First-principles data

Ba$_{3}$SiO$_{5}$ (tribarium silicate) (I4/mcm), substitutional titanium on the barium site ($\mathrm{Ti_{Ba}}$) (8-fold site), substitution level 1/12 by DFT (PBEsol) -> theoretical largest eigenvalue gap in the neighborhood of the Fermi level 2.494 eV, theoretical energy separation between the highest filled and lowest empty states 0.408 eV